At the WC level, orthorhombic PbSnSi2O8 in Imm2 shows a me* of 0.21 m_0.
According to vdW-DF-cx, rhombohedral AlInO3 in R-3c has a me* of 0.28 m_0.
At the PBE level, rhombohedral GeSi9 in R3m shows a me* of 0.26 m_0.
According to PBE, monoclinic ZrSi2O6 in C2 (+1% [100] uniaxial strain) has a me* of 0.67 m_0.
According to LDA, monoclinic InScN2 in P2/m has a me* of 0.49 m_0.
At the PBEsol level, trigonal ZnPbS2 in P3m1 shows a me* of 0.41 m_0.
According to PBE, monoclinic AlGaO3 in Cm (biaxial ε∥ = +1%, (001) plane) has a me* of 0.30 m_0.
According to PBE, KSrCO3F in P-6m2 (-2% biaxial strain in the (0001) plane) has a me* of 0.61 m_0.
At the PBEsol level, ThO2 in Fm-3m (+2% biaxial strain in the (001) plane, other dimensions held) (remark: doubtful) shows a me* of 1.47 m_0.
At the PBEsol level, a sheet of Bi2SbAsSe3Te3 (+1% biaxial strain in its plane) shows a me* of 0.09 m_0.
At the revPBE level, tetragonal Sn3HfO8 in P-42m (at 2 GPa) shows a me* of 0.23 m_0.
According to PBEsol, a 2D slab of germanium(II) selenide (GeSe) (isotropic in-plane strain of +1.6%) has a me* of 0.23 m_0.
At the PBE+D3(BJ) level, orthorhombic Mg4SSe2Te in Amm2 shows a me* of 0.22 m_0.
At the PBE level, trigonal Si6GeC5 in P31m (biaxial ε∥ = +1%, (0001) plane) shows a me* of 0.32 m_0.
At the r²SCAN+rVV10 level, orthorhombic GeSi3O8 in Immm shows a me* of 0.42 m_0.
At the r2SCAN level, Pb3Hg2S5 in C2/m shows a me* of 0.21 m_0.